Computed values

fcc Cs by r²SCAN + Boltzmann transport with electron-phonon scattering (remark: this method missed its lab check on Hall coefficients for a constant mean free path) -> ordinary weak-field Hall coefficient at 295 K (negative if electron-like) -7.61 ×10⁻¹⁰ m³/C, phonon-limited Hall mobility at 295 K 120 cm²/(V s)
amorphous multicomponent oxide with In, Ga and Zn cations in a mole ratio of 2:1:1, O atom (bonded to 1 In and 2 Ga; 3.27 Å from the defect) at an O vacancy (charge +2; the missing O was bonded to 1 In, 1 Ga and 1 Zn; nearest metals Ga at 2.1 Å, Zn at 2.1 Å, In at 2.3 Å, In at 3.7 Å and In at 3.8 Å) by LAK on r²SCAN geometries (remark: such values missed their lab check; a learned potential made the glass) -> quadrupole coupling C_Q of ¹⁷O 3.73 MHz
wurtzite BeO, interstitial hydrogen diffusion, path: the lowest for long-range travel within one plane, charge +1 by r2SCAN (remark: a rival form or path lies close; not checked against measurements) -> lowest principal value of the saddle's elastic dipole less the ground state's orientation average (positive if it expands the crystal) -5.2 eV, middle principal value of the saddle's elastic dipole less the ground state's orientation average (positive if it expands the crystal) -3.0 eV, highest principal value of the saddle's elastic dipole less the ground state's orientation average (positive if it expands the crystal) 1.5 eV
SiClN(CH3)2(a) → N(CH3)2(a) + SiCl(a) on the Si-terminated (111) surface of TiSi2 with the C54 structure by rev-vdW-DF2 -> N-Si distance in the transition state (breaking bond) 2.13 Å, magnitude of the transition state's imaginary frequency (rigid slab) 24 cm-1, net Bader charge on the adsorbate in the transition state -0.78 e, zero-point correction to the forward barrier -0.02 eV
one Co atom on free-standing monolayer h-BN with a Stone-Wales defect, where it lands from above by r²SCAN+rVV10 (remark: the atom heals the defect) -> Bader charge of Co 0.06 e, Hirshfeld moment of Co 2.88 μB, net spin moment 3 μB, shortest Co-N distance 2.12 Å
ZnEt2 adsorbed on fluorinated anatase TiO2(101), with 5.2 terminal F and 5.2 bridging F per nm², adsorbed as the whole molecule, 0.86 per square nanometre by r²SCAN+rVV10 (remark: the gap nearly closes, so it's sensitive to the cell and method) -> shortest bond from adsorbate Zn to surface F 2.08 Å, largest change in Zn-C bond length on adsorption 0.113 Å, largest change in C-C bond length on adsorption -0.030 Å
H-passivated Si(100)-2×1 with each dimer atom bonded to one H, reaction Si-H* + Si3H8 → Si-SiH3* + SiH3(SiH3), surface cell area 1.18 nm² by r²SCAN+rVV10 (remark: not checked against measurements) -> reaction energy (from the separated reactants to the adsorbed products) -0.43 eV, reaction energy (from the separated reactants to the separated products) -0.23 eV, desorption energy of the gaseous product 0.20 eV
sublimation 1/2 Mg2(iPr-amd)4(s) → MgC16H34N4(g), molecular solid crystallizing in C2/c, primitive cell containing 2 formula units by r²SCAN+rVV10//rev-vdW-DF2 (remark: the same calculation in rev-vdW-DF2 missed its lab check on differences between like compounds) -> static sublimation energy (no vibrations) 147.8 kJ/mol, sublimation enthalpy at 298 K (estimated as the static energy minus 2RT) 142.8 kJ/mol